Computed values

TiO$_2$(001) (anatase, hydroxylated, terminal OH at 4.7 nm⁻²), surface O atom (bonded to Ti, and to Ga of the adsorbate; accepting an H bond from O; 0.1 Å below the adsorbate-free surface's top heavy atom) beside the adsorbed product of the step O-H* + GaMe3 → O-GaMe2* + CH4, at a coverage of 0.78/nm² by HSE06 ΔSCF on r²SCAN+rVV10 geometries (remark: its lab check passed, but had no case like this; the real surface's full reconstruction is left out; the product may have lower forms) => O 1s BE (vs. E$_{vac}$ of the adsorbate-free surface, one-point calibration to experiment) 535.51 eV, ΔE$_B$(O 1s) relative to the substrate line -0.25 eV
amorphous HfO2 on amorphous Al2O3, Hf atom (bonded to 6 O at 2.05 to 2.26 Å; 2.6 Å from the defect's centre; 3.4 Å into the amorphous HfO2 from the interface) at an O vacancy (charge 0; 5.1 Å into the amorphous HfO2 from the interface) in a stack by HSE06 ΔSCF (remark: atoms' shifts narrowly missed their lab check; one small model of the interface; the frozen core made Hf's shifts 21% too large in test molecules) => defect-induced shift in the Hf 4f binding energy of the same atom -0.71 eV
decomposition of surface-bound CH$_3$CH$_2$O to surface-bound CH$_3$CHO and hydrogen adatom on Ni(111) by RPBE//rev-vdW-DF2 => reaction barrier measured from the adsorbed reactant 1.00 eV
amorphous In-Ga oxide (In:Ga = 3:1), O atom (bonded to 3 In; to 4 In without the defect; 3.24 Å from the defect) at an O vacancy with one H 3.6 Å away (charge -1; as H on metal; the missing O was bonded to 3 In and 1 Ga; the metals nearest to the vacant site are Ga at 1.3 Å, In at 1.7 Å, In at 2.6 Å, In at 2.6 Å and In at 3.7 Å) by r²SCAN (remark: such values missed their lab check; a learned potential made the glass; metals trap two of the electrons, and in HSE06 such forms are almost never as stable as charge +1) => ¹⁷O NMR quadrupolar coupling parameter C_Q 5.42 MHz, η (EFG) 0.63
monoclinic ZrO2 [P21/c], C on O's site next to Si on Zr's site, charge -1, spin 1/2, on the O site with 4 Zr at a mean 2.21 Å, about C1 symmetry, nucleus: Zr with 6 O at 2.03 to 2.35 Å and 1 C at 2.35 Å, 2.35 Å from the atom with the most spin by DD-PBE0 on HSE06 geometries (remark: this charge is never the stable one; the isotropic part lacks core polarization) => axial hyperfine parameter b of ⁹¹Zr (defined by A∥ = a + 2b) -3.55 MHz
SiH2Cl2 adsorbed on zinc-blende ZnS(110), with one H2S for each top Zn, a third of them split into SH and H, coverage 0.82 per nm², intact by r²SCAN+rVV10 (remark: not checked against measurements) => adsorption energy, defined as E(adsorbate/surface) − E(surface) − E(free adsorbate) -0.42 eV
vacancy-compensated, anion-doped Pca2₁ HfO$_2$ with C on 1.56% of anion sites and 1.56% of O sites empty, stress-free conditions, Hf$_{32}$CO$_{62}$ computational cell, 32 formula units reversing polarization by the lowest-barrier unconstrained path located by r²SCAN+rVV10 (remark: not checked against measurements) => ferroelectric switching barrier 47.5 meV per formula unit
α-cristobalite SiO$_2$(101) surface with 4.9 single silanol groups per nm², band of the symmetric C-H stretch of CH3 bonded to Si (3 modes per cell) at the reacting site before the step O-SiMe3* + Sn(NMe2)4 → O-Sn(NMe2)3* + SiMe3(NMe2) (earlier: SiMe3(NMe2) binds at O-H and loses NMe2 as HNMe2), 1.6 nm² surface cell by r²SCAN+rVV10 (remark: not checked against measurements) => integrated IR absorption intensity per cell, polarised along the surface normal 2.1 km/mol
dissociation step *Ti(CH$_3$)$_2$ → *Ti(CH$_3$) + *CH$_3$ on the (0001) facet of Ti$_5$Si$_3$ terminated by both Si and Ti by RPBE//rev-vdW-DF2 (remark: the program warned about an electronic state) => reaction barrier measured from the adsorbed reactant 0.69 eV
F-covered AlN(0001) (3 F per 4 topmost Al), surface Al atom (bonded to 3 N; 2.1 Å below the adsorbate-free surface's top heavy atom) beside intact adsorbed pyridine, at a coverage of 1.00/nm² by r²SCAN ΔSCF on r²SCAN+rVV10 geometries (remark: its lab check passed, but had no case like this; the slab has an unscreened polarization field; the slab's own field lowers the top's lines by roughly 0.55 eV against the substrate's; a bond of the surface opens) => ΔE$_B$(Al 2p3/2) relative to the substrate line 0.52 eV, Al 2p3/2 CLS in the initial-state approximation, relative to the substrate peak 0.41 eV
Zn-on-Hf substitutional defect near the amorphous HfO$_2$/amorphous InGaZnO$_4$ heterointerface, within a-HfO$_2$, 1.3 Å beyond interface 2, first shell of 6 O by r²SCAN (remark: one site in one model; a metastable level in HSE06; the glass itself may hold the carrier; includes a wider rearrangement of the stack; involves a charge at which the stack's own anions bond to each other; the same calculation in HSE06 missed its lab check) => trap energy E$_T$ − E$_V$ for the +2/+1 transition, with respect to the a-InGaZnO$_4$ valence band 0.65 eV, trap energy E$_T$ − E$_V$ for the +1/0 transition, with respect to the a-InGaZnO$_4$ valence band 0.76 eV, trap energy E$_T$ − E$_V$ for the 0/-1 transition, with respect to the a-InGaZnO$_4$ valence band 1.26 eV
gaseous Ga(NCO)3, name: tris(isocyanato)gallium by binary-encounter-Bethe (BEB) theory on G0W0 levels//ωB97X-D3(BJ) (remark: not checked against measurements) => ⟨σ$_{ion}$ v⟩ for Maxwellian electrons at kT_e = 2 eV 1.6e-16 m³/s, ⟨σ$_{ion}$ v⟩ for Maxwellian electrons at kT_e = 3 eV 1.7e-15 m³/s, ⟨σ$_{ion}$ v⟩ for Maxwellian electrons at kT_e = 5 eV 1.4e-14 m³/s, ⟨σ$_{ion}$ v⟩ for Maxwellian electrons at kT_e = 10 eV 8.5e-14 m³/s